Computed values

Sn_Ge in copper germanium sulfide [Imm2] (on 1 of 5 sublattice sites) was studied in vdW-DF2 (remark: doubtful: it includes the strain energy of another functional's geometry), where its ΔE_sub equals -0.09 eV.